DFT results

Compound & Space group & Theory & V/N [Å^3/atom] \\
\hline
cesium sodium phosphide Cs₂NaP₇ & Cm & HSEsol & 38.6 \\
yttrium thorium arsenide YTh₃As₄ & Pm3̄m & DFT-r2SCAN & 26.6 \\